Calculated properties

We ran DFT (r2SCAN) on NaRh2P2 [I4/mmm] and found that its spectral width of the hyperbolic region is 0.00 eV, its C* (CIE L*C*h) is 7, its L* is 70, its CIELAB a* is -2, its b* is -7 and its minimum plasma energy over polarizations is 2.13 eV.

When YIrP [P213] is calculated with DFT (r2SCAN), the spectral width of the hyperbolic region is 0.00 eV, the C* (CIE L*C*h) is 3, the L* is 76, the CIELAB a* is -1, the b* is -3 and the solar absorptance of a flat surface is 50 %.

We ran DFT (r2SCAN) on MoRhB [Pnma] and found that its spectral width of the hyperbolic region is 0.00 eV, its C* (CIE L*C*h) is 1, its L* is 82, its CIELAB a* is 0.00, its b* is 1 and its minimum plasma energy over polarizations is 2.88 eV.

When MoCoB [Pnma] is calculated with DFT (r2SCAN), the spectral width of the hyperbolic region is 0.00 eV, the C* (CIE L*C*h) is 4, the L* is 82, the CIELAB a* is 1, the b* is 4 and the solar absorptance of a flat surface is 38 %.

When SrMg2In [Cmcm] is calculated with DFT (r2SCAN), the spectral width of the hyperbolic region is 0.00 eV, the C* (CIE L*C*h) is 1, the L* is 86, the CIELAB a* is -1, the b* is -1 and the minimum plasma energy over polarizations is 2.66 eV.

When Nb2Se3 [P21/m] is calculated with DFT (r2SCAN), the spectral width of the hyperbolic region is 0.00 eV, the C* (CIE L*C*h) is 1, the L* is 68, the CIELAB a* is 1, the b* is 0.00 and the minimum plasma energy over polarizations is 1.23 eV.

When Li3Cu2P2 [P3m1] is calculated with DFT (r2SCAN), the spectral width of the hyperbolic region is 1.28 eV, the C* (CIE L*C*h) is 8, the L* is 55, the CIELAB a* is 6, the b* is -5 and the minimum plasma energy over polarizations is 0.22 eV.

We ran r²SCAN+rVV10 on BaAs3 [C2/m] and found that its spectral width of the hyperbolic region is 0.00 eV, its C* (CIE L*C*h) is 2, its L* is 69, its CIELAB a* is -2, its b* is 1 and its solar absorptance of a flat surface is 64 %.